{"compound": "MgCu2SnSe4", "space_group": "P-42m", "system": "I atom occupying a Se lattice site (I_Se), with 3.12% iodine", "method": "PBEsol", "average DOS within approximately ±0.4 eV of the Fermi level [states/eV per atom]": 0.138}
{"compound": "Pd12Au3Sb", "space_group": "P4/mmm", "method": "GAM", "average DOS within approximately ±0.4 eV of the Fermi level [states/eV per atom]": 1.046}
{"compound": "ScFe4Ga", "space_group": "F-43m", "system": "Cu atom occupying a Fe lattice site (Cu_Fe), 1 out of 16", "method": "PBEsol+DMFT", "max. long-lived d moment (PM state) [μB]": 1.492, "largest instantaneous d-shell magnetic moment [μB]": 2.219}
{"compound": "SrInB2O6", "space_group": "R-3", "system": "neutral native O interstitial (O_i), 40-atom supercell", "method": "r2SCAN", "maximum host-atom displacement Δr_max [Å]": 0.618}